DFT results

Crystal, Symmetry, System, Theory, Remark, Result
Co₉B₂Ge₄, "I4̄2m, #121", +4.5% uniaxial strain along [001], SevenNet-0 (machine-learned potential), -, E_strained − E_unstrained 10.34 meV/atom; uniaxial stress (tension positive) 6.716 GPa
Cu₂BaSiSe₄, "I222, #23", "+1.6% uniaxial strain along [100], other dimensions held", SevenNet-0 (machine-learned potential), -, E_strained − E_unstrained 1.462 meV/atom; uniaxial stress (tension positive) 1.139 GPa
Y3GaSe4S2, P1, +3.6% biaxial strain in the (001) plane, PET-OMat-S (machine-learned potential), -, E_strained − E_unstrained 17.26 meV/atom; average in-plane stress (σ_xx + σ_yy)/2 (tensile > 0) 2.897 GPa
alpha-elemental iron, -, +2% biaxial strain in the (110) plane, DFT (LDA), doubtful, E_strained − E_unstrained 11.29 meV/atom
Sc₄P₃S, "Cmmm, #65", "+1.6% biaxial strain in the (100) plane, other dimensions held", SevenNet-0 (machine-learned potential), -, E_strained − E_unstrained 5.873 meV/atom; average in-plane stress (σ_xx + σ_yy)/2 (tensile > 0) 3.053 GPa
HgB₂GeO₆, "R3̄, #148", "-2.25% biaxial strain in the (11-20) plane, other dimensions held", DFT (r2SCAN), -, E_strained − E_unstrained 13.25 meV/atom; average in-plane stress (σ_xx + σ_yy)/2 (tensile > 0) -9.248 GPa
chalcopyrite silver thioaluminate, "I4̄2d, #122", +2% biaxial strain in the (100) plane, BEEF-vdW, -, E_strained − E_unstrained 3.320 meV/atom; average in-plane stress (σ_xx + σ_yy)/2 (tensile > 0) 1.236 GPa
B1 barium monosulfide, -, +1.6% biaxial strain in the (111) plane, DFT (PBEsol), -, E_strained − E_unstrained 3.423 meV/atom; average in-plane stress (σ_xx + σ_yy)/2 (tensile > 0) 1.107 GPa
HfWMn4, F-43m, "+4.5% uniaxial strain along [111], other dimensions held", DFT (PBEsol), -, E_strained − E_unstrained 29.98 meV/atom; uniaxial stress (tension positive) 15.78 GPa
MgPb₃Se₄, "R3̄m, #166", +0.75% uniaxial strain along [1-100], GFN1-xTB (tight binding), -, E_strained − E_unstrained 0.254 meV/atom; uniaxial stress (tension positive) 0.434 GPa
hafnium(III) nitride, "P6̄2m, #189", +1.5% biaxial strain in the (0001) plane, SevenNet-l3i5 (machine-learned potential), -, E_strained − E_unstrained 8.622 meV/atom; average in-plane stress (σ_xx + σ_yy)/2 (tensile > 0) 6.993 GPa
AgSbGa₂S₅, -, "2D slab, -1% biaxial strain in its plane", PBEsol+D3(BJ), -, E_strained − E_unstrained 1.402 meV/atom; average in-plane stress (tensile positive) -1.587 N/m
IrCoTa₂Ge₂, "Pmc2₁, #26", +2.4% biaxial strain in the (100) plane, MACE-MPA-0 (machine-learned potential), -, E_strained − E_unstrained 12.92 meV/atom; average in-plane stress (σ_xx + σ_yy)/2 (tensile > 0) 5.294 GPa
Sc2ZrNiCu2Al3, Amm2, +2.25% biaxial strain in the (100) plane, DFT (PBEsol), doubtful, E_strained − E_unstrained 3.683 meV/atom
Y4Au3Zn, P4/mmm, -2% biaxial strain in the (001) plane, DFT (r2SCAN), doubtful, E_strained − E_unstrained 7.852 meV/atom
Fe₆MoTi₅, "Immm, #71", +3.6% uniaxial strain along [100], SevenNet-0 (machine-learned potential), doubtful: it relaxed to a cell whose proportions differ from the given one's by over 8%, E_strained − E_unstrained 6.993 meV/atom; uniaxial stress (tension positive) 5.647 GPa
gold, -, -0.75% biaxial strain in the (111) plane, DFT (PBEsol), doubtful, E_strained − E_unstrained 0.536 meV/atom
ZnBeTe₂, "P4̄m2, #115", -0.75% biaxial strain in the (001) plane, DFT (PBEsol), -, E_strained − E_unstrained 0.806 meV/atom; average in-plane stress (σ_xx + σ_yy)/2 (tensile > 0) -0.650 GPa
CoRhMnSi, "F4̄3m, #216", -3% biaxial strain in the (001) plane, MACE-MPA-0 (machine-learned potential), -, E_strained − E_unstrained 10.15 meV/atom; average in-plane stress (σ_xx + σ_yy)/2 (tensile > 0) -3.823 GPa
Pd4Ag5, C2/m, -1.5% biaxial strain in the (001) plane, PET-MAD-S 1.6 (machine-learned potential), -, E_strained − E_unstrained 3.932 meV/atom; average in-plane stress (σ_xx + σ_yy)/2 (tensile > 0) -2.599 GPa
AgCu, R-3m, +1.5% uniaxial strain along [0001], MACE-MPA-0 (machine-learned potential), -, E_strained − E_unstrained 1.349 meV/atom; uniaxial stress (tension positive) 1.886 GPa
Ga₂InSe₄, "P4̄2m, #111", +1.2% biaxial strain in the (100) plane, PET-OMat-S (machine-learned potential), -, E_strained − E_unstrained 0.364 meV/atom; average in-plane stress (σ_xx + σ_yy)/2 (tensile > 0) 0.169 GPa
SrCsCO₃F, "P6̄m2, #187", -3% biaxial strain in the (11-20) plane, DFT (r2SCAN), -, E_strained − E_unstrained 10.83 meV/atom; average in-plane stress (σ_xx + σ_yy)/2 (tensile > 0) -3.200 GPa
PtSnTiS₆, "R3, #146", +1% biaxial strain in the (0001) plane, DFT (LDA), doubtful: it relaxed to a cell whose proportions differ from the given one's by over 8%, E_strained − E_unstrained 2.377 meV/atom; average in-plane stress (σ_xx + σ_yy)/2 (tensile > 0) 1.619 GPa
Ga₃ZnNi₄La₂, "P4̄m2, #115", "+2.4% uniaxial strain along [110], other dimensions held", MACE-MPA-0 (machine-learned potential), -, E_strained − E_unstrained 2.666 meV/atom; uniaxial stress (tension positive) 1.971 GPa
Sn₄Pd, "Ccce, #68", +2% uniaxial strain along [100], DFT (PBEsol), -, E_strained − E_unstrained 2.789 meV/atom; uniaxial stress (tension positive) 1.703 GPa
zinc telluride, "P6₃mc, #186", "+2% biaxial strain in the (0001) plane, other dimensions held", DFT (r2SCAN), doubtful, E_strained − E_unstrained 7.820 meV/atom
ordered Ge₀.₅Si₀.₅O₂, "P4̄2₁m, #113", +0.8% biaxial strain in the (100) plane, MACE-MPA-0 (machine-learned potential), -, E_strained − E_unstrained 1.695 meV/atom; average in-plane stress (σ_xx + σ_yy)/2 (tensile > 0) 3.814 GPa
Sc₂GaN₃, "Cmcm, #63", +1.5% biaxial strain in the (100) plane, DFT (PBEsol), -, E_strained − E_unstrained 4.324 meV/atom; average in-plane stress (σ_xx + σ_yy)/2 (tensile > 0) 3.840 GPa
Ti₂WCr₃C₆, "C2/m, #12", "-4.5% uniaxial strain along [010], other dimensions held", PET-OMat-S (machine-learned potential), -, E_strained − E_unstrained 29.13 meV/atom; uniaxial stress (tension positive) -22.94 GPa
In4AlN5, Cm, -1% biaxial strain in the (001) plane, PET-OMat-S+D3(BJ) (machine-learned potential), -, E_strained − E_unstrained 1.860 meV/atom; average in-plane stress (σ_xx + σ_yy)/2 (tensile > 0) -2.062 GPa
elemental silicon-III, -, "+3% uniaxial strain along [110], other dimensions held", PET-OMAD-S (machine-learned potential), -, E_strained − E_unstrained 6.679 meV/atom; uniaxial stress (tension positive) 3.943 GPa